Hf2Zr3O10 in #166 by MACE-MPA-0 (machine-learned potential) → formation energy -3.54 eV per atom